{"formula": "organosilicate glass (SiCOH) with CH3/Si = 1/3 (Si30C10O55H30 model)", "case": "one H2 molecule, at one cell's bottleneck, centred 2.11 Å from the nearest atom of the undisturbed glass, closest contact H to H 2.25 Å", "xc": "r²SCAN+rVV10", "remark": "the glass is a bond-switching model; the top is approximate, as no saddle converged", "hop distance over the barrier [Å]": 6.4, "max. net displacement of a matrix atom in the diffusion jump [Å]": 0.2, "energy barrier for that single jump from its higher-energy side at coarser settings [eV]": 0.25, "energy barrier for that single jump from its lower-energy side at coarser settings [eV]": 0.27}
{"formula": "CH3NCH adsorbed on Al/Co-terminated CoAl(110)", "xc": "RPBE//rev-vdW-DF2", "remark": "the same calculation in rev-vdW-DF2 missed its lab check", "formation energy taking CH4(g), NH3(g) and H2(g) as reference states [eV]": 2.43}
{"formula": "bare TiN(100)", "case": "reaction Mo(PhEt)2 → C16H19Mo* + H* (by C-H scission, on the surface's metal atoms; Mo(PhEt)2 = bis(ethylbenzene)molybdenum) at a full inhibitor layer of butylphosphonic acid (bound by BuPO3H2 → PC4H10O3* + ½ H2; 5.6 per nm²), 1.78 nm² cell, gas at 10 Pa", "xc": "transition-state theory on r²SCAN+rVV10", "remark": "not checked against measurements; a surface atom is drawn up, over an unknown barrier; from a constrained structure, not a true saddle; its electronic state is in doubt; the final products' energy is unknown; with estimated vibrations", "common logarithm of the net per-site reaction rate in s⁻¹ at 150 °C, competition from other reactions ignored": -97.1, "common logarithm of the net per-site reaction rate in s⁻¹ at 250 °C, competition from other reactions ignored": -78.9, "common logarithm of the net per-site reaction rate in s⁻¹ at 350 °C, competition from other reactions ignored": -66.5}
{"formula": "argon–lead neutral-atom pair in isolation", "case": "lowest electronic state found, relative to the separate atoms", "xc": "scalar-relativistic PBE0", "remark": "not checked against measurements; lacks spin-orbit coupling, which matters here", "interaction potential at an internuclear distance of 1.6 Å [eV]": 19.57, "interaction potential at an internuclear distance of 1.8 Å [eV]": 9.432, "interaction potential at an internuclear distance of 2 Å [eV]": 4.501, "interaction potential at an internuclear distance of 2.2 Å [eV]": 2.093, "interaction potential at an internuclear distance of 2.4 Å [eV]": 0.926, "interaction potential at an internuclear distance of 2.6 Å [eV]": 0.374}
{"formula": "bare RuAl(110)", "case": "Cl atom (bonded to Mo, and to Ru of the surface) of intact adsorbed MoO2Cl2, coverage 1.00 per nm²", "xc": "r²SCAN+rVV10", "remark": "partly dissociated, with a bond stretched by over 18%; at best metastable, as a reacted form is lower", "chlorine–molybdenum bond length [Å]": 2.40, "chlorine–ruthenium bond distance to the surface [Å]": 2.41, "vertical distance above the highest heavy atom of the adsorbate-free surface [Å]": 2.5}
{"formula": "gaseous W(C2H4)(CO)4⁺", "case": "doublet, cation of: tetracarbonyl(ethylene)tungsten", "xc": "ωB97X-D3(BJ)", "vibrational zero-point energy [eV]": 2.363}
{"formula": "amorphous Al2O3 with 7.2×10¹⁴ OH/cm²", "case": "pivalic acid adsorbed, 1.11 nm² cell", "xc": "transition-state theory on rev-vdW-DF2//r²SCAN+rVV10", "remark": "not checked against measurements; includes a surface proton's move; one patch of a glass that a learned potential made; the slab has a lower form", "Arrhenius activation energy of molecular desorption at 250 °C [eV]": 1.37, "log10 of the molecular desorption rate constant in s⁻¹ at 150 °C": 2.2, "log10 of the molecular desorption rate constant in s⁻¹ at 250 °C": 5.4, "log10 of the molecular desorption rate constant in s⁻¹ at 350 °C": 7.5, "log10 of the molecular desorption rate constant in s⁻¹ at 450 °C": 9.0}
{"formula": "bare Rh(111) surface", "case": "surface Rh atom (bonded to H and 9 Rh, and to C of the adsorbate; level with the adsorbate-free surface's top heavy atom; one of 2 alike) beside reacted GaEt3 (split into C2H5Ga (on Rh) and 2 × C2H5 (on Rh)), coverage 1.01 per nm²", "xc": "r²SCAN+rVV10", "remark": "other products may be lower", "rhodium–hydrogen bond length [Å]": 1.88, "min. Rh-Rh bond distance [Å]": 2.63, "maximum Rh–Rh bond length [Å]": 2.72, "r(Rh_surf–C_ads) [Å]": 2.41}
{"formula": "bare Ru(0001)", "case": "bis(diethylamino)silane adsorbed on a full inhibitor layer of (dimethylamino)trimethylsilane (bound by SiMe3(NMe2) → SiC5H14N* + ½ H2; 1.9 per nm²), 1.57 nm² cell", "xc": "rev-vdW-DF2//r²SCAN+rVV10", "remark": "not checked against measurements; it binds more strongly between the inhibitors", "E_ads of the molecule (negative = bound) [eV]": -0.47}
{"formula": "otherwise clean Si(001)-2×1 at ε∥ = −1.5%", "case": "reaction BH2* → BH* + H* (decomposition of an adsorbed fragment; the group's H moves to a surface Si atom that is three or more bonds from its site, and its B atom bonds to a surface Si atom that is two bonds from its site) at the two atoms of one dimer (Si-BH2 and Si-H), 2.29 nm² cell", "xc": "HSE06-D3(BJ)//r²SCAN+rVV10", "remark": "r2SCAN+rVV10 missed its lab check on barriers; a lower path may exist; a state with two lone dangling bonds may have a lower, spin-polarized form; the surface rearranged as it relaxed", "Ea (relative to the path's starting point) [eV]": 2.04, "reverse reaction barrier [eV]": 2.42}
{"formula": "the aqueous cleavage of the Si-O bond of Si(OSiH3)3-OH (a cluster model of SiO2) by H2F3⁻", "case": "3 further explicit waters, etchant at 1 mol/L, associative path", "xc": "ωB97M-V/C-PCM//B3LYP-D4", "remark": "this method missed its lab check; the change with temperature is unreliable", "per-bond log10 TST rate (rate in s⁻¹) for 1 M etchant at T = 80 °C": 2.6}
{"formula": "amorphous TiO2 with 4.1×10¹⁴ OH/cm²", "case": "reaction [C4H10O3P]H* + HfCl4 → [C4H10O3P]HfCl3* + HCl at a full inhibitor layer of butylphosphonic acid (bound by BuPO3H2 + OH* → PC4H10O3* + H2O; 3.4 per nm²), 1.46 nm² cell, gas at 10 Pa", "xc": "transition-state theory on r²SCAN+rVV10", "remark": "not checked against measurements; an unconfirmed saddle; one patch of a glass that a learned potential made; with estimated vibrations", "common logarithm of the net per-site reaction rate in s⁻¹ at 150 °C, competition from other reactions ignored": 2.2, "common logarithm of the net per-site reaction rate in s⁻¹ at 250 °C, competition from other reactions ignored": 3.9, "common logarithm of the net per-site reaction rate in s⁻¹ at 350 °C, competition from other reactions ignored": 4.1}
{"formula": "InGaZnO4 in the amorphous state", "case": "O atom (neighbours Ga at 1.87 Å (which has 3 O), Ga at 2.00 Å (5 O), In at 2.07 Å (4 O); 2.39 Å from the defect) at an O vacancy (charge +1; the missing O was bonded to 2 In, 1 Ga and 1 Zn; nearest metals Ga at 1.7 Å, In at 2.4 Å, Zn at 2.6 Å, In at 2.8 Å and Zn at 3.2 Å)", "xc": "LAK on r²SCAN geometries", "remark": "a learned potential made the glass; this form is never the stable one in HSE06", "l = 0 component of the spin population in the atom's PAW augmentation sphere [electrons]": 0.007, "p-projected spin density integrated over the atomic PAW sphere [electrons]": 0.066}
{"formula": "gaseous SeO2⁺", "case": "doublet, cation of: selenium dioxide", "xc": "ωB97X-D3(BJ)", "Hirshfeld charge on Se [e]": 0.99, "min. signed Hirshfeld charge on one O atom [e]": -0.08, "max. Hirshfeld charge on one O atom [e]": 0.08, "Hirshfeld spin density on Se": 0.05, "lowest Hirshfeld spin population (Nα − Nβ) on one O atom": 0.00, "maximum Hirshfeld net spin (α − β) at any one oxygen centre": 0.94}
{"formula": "Ca-doped m-ZrO2 (P21/c), 9.38 cat% Ca, with 4.69% compensating O vacancies", "case": "stress-free, one quasi-random Zr29Ca3O61 cell", "xc": "HSE06 on r²SCAN+rVV10 geometries", "remark": "not checked against measurements; the polar phase is strongly distorted", "ΔE relative to the polar Pca2_1 phase [meV per formula unit]": -52.2}
{"formula": "W", "sg": "Im-3m", "case": "under a constant hydrostatic tension of 2 GPa", "xc": "r2SCAN", "lattice parameter along the a axis [Å]": 3.174, "expt.": "W (bcc, Im-3m) at ambient pressure: a = 3.17 Å (298 K)"}
{"formula": "an O vacancy with added 2 H near the interface of nitrided SiO2 on the polar faces of 4H-SiC", "case": "0.9 Å into the amorphous SiO2 from interface 1, the Si face, (0001), of 4H-SiC against nitrided SiO2", "xc": "TASK", "remark": "one site in one model; a metastable level in HSE06; the same calculation in HSE06 missed its lab check", "ε(+2/+1) − E_VBM, 4H-SiC [eV]": 1.23}
{"formula": "C at a Σ = 5 (001) twist boundary in bcc Mo", "case": "one solute atom per 0.99 nm²", "xc": "RPBE", "remark": "only its sign in r2SCAN was checked against measurements", "effect of solute on work of separation, per solute atom, Rice-Wang (positive = cohesion-enhancing, negative = embrittling), without solute rearrangement to other surface sites [eV]": 0.08}
{"formula": "SiCH3* + H* → CH4* + Si* step on the Ni/Si-terminated (111) facet of NiSi", "xc": "harmonic transition-state theory on r²SCAN+rVV10//rev-vdW-DF2", "remark": "the same calculation in rev-vdW-DF2 missed its lab check on barriers", "200 °C forward rate constant per site at unit coverages, log10(k/s⁻¹)": -12.2, "300 °C forward rate constant per site at unit coverages, log10(k/s⁻¹)": -7.9, "400 °C forward rate constant per site at unit coverages, log10(k/s⁻¹)": -4.8, "log10 of the reverse reaction rate per site in s⁻¹ at unit coverages and 300 °C": -2.6}
{"formula": "amorphous SiO2 with 4.1 Si-CH3 per nm²", "case": "surface Si atom (bonded to 2 O and C, and to O of the adsorbate; 1.8 Å below the adsorbate-free surface's top heavy atom) beside reacted hexafluoroacetylacetone (enol) (turned into C6H5F6O2 (with CH3 from the slab, on Si)), coverage 0.69 per nm²", "xc": "PBEsol ΔSCF on r²SCAN+rVV10 geometries", "remark": "its lab check passed, but had no case like this; one small patch, and a learned potential made the glass; other products may be lower", "Si 2p3/2 core ionization energy (relative to the vacuum level of the surface with no adsorbate, calibrated using one experimental peak) [eV]": 107.30, "EB(Si 2p3/2) − EB(substrate Si 2p3/2) [eV]": -0.54}
{"formula": "amorphous HfO2 with 6.7×10¹⁴ OH/cm²", "case": "inhibitor layer of imidazole (bound by imidazole + OH* → C3H3N2* + H2O), 1.19 nm² cell", "xc": "r²SCAN+rVV10", "remark": "this method missed its lab check on layers' densities and losses; one patch of a glass that a learned potential made", "reaction energy per molecule for raising the grafting density from 0 to 0.8 nm⁻² [eV]": 0.03, "reaction energy per molecule for raising the grafting density from 0.8 to 1.7 nm⁻² [eV]": 0.47, "reaction energy per molecule for raising the grafting density from 1.7 to 2.5 nm⁻² [eV]": -0.01}
{"formula": "amorphous GaZnO_x (Ga/Zn = 1/2)", "case": "Zn atom (bonded to 4 O; 3.85 Å from the defect) at interstitial H (charge -1; as a hydroxyl; nearest metals Zn at 2.4 Å, Ga at 2.4 Å, Zn at 2.4 Å, Zn at 2.7 Å and Zn at 2.7 Å)", "xc": "HSE06 on r²SCAN geometries", "remark": "such values missed their lab check; a learned potential made the glass; metals trap two of the electrons, and in HSE06 such forms are almost never as stable as charge +1", "electric quadrupole interaction constant C_Q(⁶⁷Zn) [MHz]": 33.1}
{"formula": "diamond-cubic Ge", "sg": "Fd-3m", "case": "Ca on Ge's site, charge -2, Ca relaxed off the site, like an interstitial beside a vacancy", "xc": "r2SCAN", "Ca off-site displacement Δr [Å]": 1.05}
{"formula": "amorphous In-Ga-Zn oxide (In:Ga:Zn = 4:1:1)", "case": "Ga atom (bonded to 4 O; to 5 O without the defect; 3.37 Å from the defect) at an O vacancy (charge +2; the missing O was bonded to 3 In and 1 Ga; nearest metals Ga at 1.6 Å, In at 2.1 Å, In at 2.5 Å, In at 2.8 Å and In at 3.3 Å)", "xc": "HSE06 on r²SCAN geometries", "remark": "such values missed their lab check; a learned potential made the glass", "nuclear quadrupole coupling constant C_Q of ⁷¹Ga [MHz]": 24.4}